Calculated properties

CO2 (P42/mnm), at a pressure of 4 GPa by SevenNet-0+D3(BJ) (machine-learned potential) → lowest optical-branch frequency at the BZ center (negative for an imaginary mode) 133.6 cm^-1
ScHfZr2 (P4/mmm) by PET-OMat-S (machine-learned potential) → lowest optical-branch frequency at the BZ center (negative for an imaginary mode) 89.08 cm^-1
Pb5Se4Te (R-3m) by PBEsol → lowest optical-branch frequency at the BZ center (negative for an imaginary mode) 32.25 cm^-1
LiYS2 (I41/amd) by MACE-MPA-0+D3(BJ) (machine-learned potential) → lowest optical-branch frequency at the BZ center (negative for an imaginary mode) 98.28 cm^-1
NaGaO2 (I-42d) by PBEsol → lowest optical-branch frequency at the BZ center (negative for an imaginary mode) 142.0 cm^-1
Cd4Zn2Se2Te3S (P1), +2% biaxial strain in the (100) plane by HSE06 → lowest optical-branch frequency at the BZ center (negative for an imaginary mode) 38.21 cm^-1
SrMg2H6 (P-31m), (11-20) biaxial strain, ε_∥ = -2.25%, ε_⊥ = 0 by r²SCAN → lowest optical-branch frequency at the BZ center (negative for an imaginary mode) 66.76 cm^-1
pirquitasite (Ag2ZnSnS4) (I-4), at a pressure of 2 GPa by r²SCAN → lowest optical-branch frequency at the BZ center (negative for an imaginary mode) 24.91 cm^-1
Al2Se5 (I4/m), -1% biaxial strain in the (001) plane by PBEsol → lowest optical-branch frequency at the BZ center (negative for an imaginary mode) 99.01 cm^-1, mean electronic dielectric constant ε_∞ 10.60, n_avg (long-wavelength limit, mean over directions) 3.255, refractive index difference n_e − n_o -0.846
SnPt2Se6 (P-3m1), at a pressure of 8 GPa by r2SCAN+D3(BJ) → lowest optical-branch frequency at the BZ center (negative for an imaginary mode) 44.71 cm^-1
LiScBr4 (P2/m) by rVV10 → lowest optical-branch frequency at the BZ center (negative for an imaginary mode) 65.78 cm^-1
In6P5As (P-4m2) by PBEsol → lowest optical-branch frequency at the BZ center (negative for an imaginary mode) 42.73 cm^-1, lattice thermal conductivity at room temperature, averaged over x, y and z 30.47 W/m·K, κ_L perpendicular to c at room temperature 33.30 W/m·K, isotopically pure lattice thermal conductivity κ_pure at room temperature, averaged over x, y and z 30.60 W/m·K
NaBiHf2O6 (Imm2) by HISS+SOC → lowest optical-branch frequency at the BZ center (negative for an imaginary mode) 52.91 cm^-1
Rb2MnCl4Br2 (I4/mmm) by PET-OMat-S (machine-learned potential) → lowest optical-branch frequency at the BZ center (negative for an imaginary mode) 24.17 cm^-1
Mg2GeSiN4 (I-4) by r²SCAN → lowest optical-branch frequency at the BZ center (negative for an imaginary mode) 275.5 cm^-1, mean electronic dielectric constant ε_∞ 4.423, n_avg (long-wavelength limit, mean over directions) 2.103, refractive index difference n_e − n_o 0.073
Cs3ClBr2 (P-3m1) by MACE-MPA-0 (machine-learned potential) → lowest optical-branch frequency at the BZ center (negative for an imaginary mode) 34.91 cm^-1
AlB2-type HfB2, uniaxially strained by -3% along [11-20] by HSE06 → lowest optical-branch frequency at the BZ center (negative for an imaginary mode) 449.4 cm^-1
In5NP3As (Imm2), uniaxial ε_[100] = -3%, ε_⊥ = 0 by SevenNet-l3i5 (machine-learned potential) → lowest optical-branch frequency at the BZ center (negative for an imaginary mode) 47.40 cm^-1
MoC (Cmcm), at a pressure of 8 GPa by HSE06 → lowest optical-branch frequency at the BZ center (negative for an imaginary mode) 140.0 cm^-1
VPb2Cl6 (C2/m) by rVV10 → lowest optical-branch frequency at the BZ center (negative for an imaginary mode) 37.82 cm^-1
Si3GeSn2 (I-4m2) by PBEsol → lowest optical-branch frequency at the BZ center (negative for an imaginary mode) 60.35 cm^-1
ScInAlN3 (P3m1) by r²SCAN → lowest optical-branch frequency at the BZ center (negative for an imaginary mode) 136.1 cm^-1, lattice thermal conductivity at room temperature, averaged over x, y and z 8.892 W/m·K, κ_L perpendicular to c at room temperature 9.286 W/m·K, lattice thermal conductivity in the c direction at room temperature 8.104 W/m·K, isotopically pure lattice thermal conductivity κ_pure at room temperature, averaged over x, y and z 8.897 W/m·K
Hf2InC MAX phase (P63/mmc) by r²SCAN → lowest optical-branch frequency at the BZ center (negative for an imaginary mode) 47.63 cm^-1
SrPdAg4 (P-6m2) by HSE06 → lowest optical-branch frequency at the BZ center (negative for an imaginary mode) 55.36 cm^-1
LaInO3 (P63/mmc), uniaxial ε_[11-20] = -3%, ε_⊥ = 0 by r²SCAN → lowest optical-branch frequency at the BZ center (negative for an imaginary mode) 68.98 cm^-1, mean electronic dielectric constant ε_∞ 4.163, n_avg (long-wavelength limit, mean over directions) 2.040
FeIr2Rh (I-4m2) by HSE06 → lowest optical-branch frequency at the BZ center (negative for an imaginary mode) 137.1 cm^-1
CdHg2ZnTe4 (Pmm2) by PBEsol+D3 → lowest optical-branch frequency at the BZ center (negative for an imaginary mode) 13.24 cm^-1
hexagonal ZrO, +1.8% [0001]/[1-100] shear strain by PBEsol → lowest optical-branch frequency at the BZ center (negative for an imaginary mode) 189.3 cm^-1
cubic perovskite BaNbO3 (Pm-3m) by AM05 → lowest optical-branch frequency at the BZ center (negative for an imaginary mode) 130.0 cm^-1
Ge2As2Te5 (P-3m1), -0.8% isotropic strain within the (10-10) plane by rVV10 → lowest optical-branch frequency at the BZ center (negative for an imaginary mode) -80.01 cm^-1
LuCo4Au (F-43m) by MACE-MPA-0 (machine-learned potential) → lowest optical-branch frequency at the BZ center (negative for an imaginary mode) 81.98 cm^-1
AgCu3Al2 (P3m1) by PBEsol → lowest optical-branch frequency at the BZ center (negative for an imaginary mode) 51.44 cm^-1, phonon-induced electrical resistivity parallel to the basal plane at room temperature 6.904 μΩ cm, phonon-limited resistivity along the c axis at room temperature 5.851 μΩ cm, electron-phonon coupling constant λ 0.304, electron mean free path (EMFP) at room temperature 15.11 nm